{"compound": "an adatom of Pd on free-standing monolayer 2H-WSe2", "method": "r²SCAN+rVV10", "lowest-energy charge state for a mid-gap Fermi level [e]": 0.00}